PBE0-D3(BJ)//ωB97X-D3(BJ) predicts that gaseous MoOI2 (name: diiodooxomolybdenum) (remark: the singlet is spin-contaminated, so the true gap is probably about twice this) has a ΔE_elec(singlet − triplet) of 0.29 eV. B2GP-PLYP-D3(BJ)//ωB97X-D3(BJ) gives gaseous TaHCl3⁻ (triplet, anion of: trichlorohydridotantalum) (remark: the singlet is spin-contaminated, so the true gap is probably about twice this) a ΔE_elec(singlet − triplet) of 0.29 eV. ωB97M-V//ωB97X-D3(BJ) gives gaseous IrCl(CO) (name: carbonylchloroiridium) (remark: the singlet is spin-contaminated, so the true gap is probably about twice this) a ΔE_elec(singlet − triplet) of 0.23 eV. PBE0-D3(BJ)//ωB97X-D3(BJ) predicts that gaseous Ru(allyl)I (name: (allyl)iodoruthenium) (remark: the singlet is spin-contaminated, so the true gap is probably about twice this) has a ΔE_elec(singlet − triplet) of 0.36 eV. B2GP-PLYP-D3(BJ)//ωB97X-D3(BJ) gives gaseous RhCl(CO) (name: carbonylchlororhodium) (remark: the singlet is spin-contaminated, so the true gap may differ much; a ground state's spin is unsure) a ΔE_elec(singlet − triplet) of 0.22 eV. ωB97M-V//ωB97X-D3(BJ) predicts that gaseous PtOCl2 (name: dichlorooxoplatinum) (remark: the singlet is spin-contaminated, so the true gap may differ much; a ground state's spin is unsure) has a ΔE_elec(singlet − triplet) of 0.10 eV. PBE0-D3(BJ)//ωB97X-D3(BJ) predicts that gaseous Zr(OEt)⁺ (triplet, cation of: ethoxozirconium) (remark: the singlet is spin-contaminated, so the true gap is probably about twice this) has a ΔE_elec(singlet − triplet) of 0.23 eV. ωB97M-V//ωB97X-D3(BJ) gives gaseous ZrBr2 (name: zirconium dibromide) (remark: the singlet is spin-contaminated, so the true gap is probably about twice this) a ΔE_elec(singlet − triplet) of 0.08 eV.